Computed values

Bi3SbTe6 (space group Pm) by r²SCAN+D4 => energy of mixing ΔE_mix (reference states: Sb2Te3 and Bi2Te3, both in space group R-3m) 1.653 meV per atom